crystal  space group  case  functional  remark  computed band-gap energy [eV]  experimental value
monoclinic CdLiRbS2 (010) surface  C2/m, #12  8.4 Å thick  HSE  -  2.83  -
orthorhombic Ba5Se4Te  Immm, #71  -  B1WC  -  2.64  -
trigonal AlInSbAs (11-20) surface  P3m1, #156  4.3 Å thick  GGA-PBEsol  -  1.65  -
Ti2IrO5  C2/m  (100) surface, 9.6 Å film  PBEsol+DMFT  -  0.00  -
HfPt2  I4/mmm  (100) surface, 8.6 Å film  HSE  -  0.00  -
orthorhombic NiFeZr5Hf  Fmm2, #42  -  r²SCAN  -  0.00  -
rhombohedral Ga6PdPtBa2  R-3m, #166  -  HSE  -  0.00  -
TaSn3SSe7  Pm  sheet, 2 layers  HSE06+D3(BJ)  -  0.00  -
gamma-manganese(IV) oxide (001) surface  C2/m, #12  6.0 Å thick  PBEsol+DMFT  not the ground state  0.94  bulk MnO2 (β, P42/mnm): band gap = 0.26 eV
monoclinic RbSbO2 (001) surface  C2/c, #15  7.0 Å thick  HSE  -  3.42  -
TiNbSi4  C2/m  -  HSEsol  -  0.00  -
Sr3Si2As4  C2/c  -  r²SCAN  -  1.24  -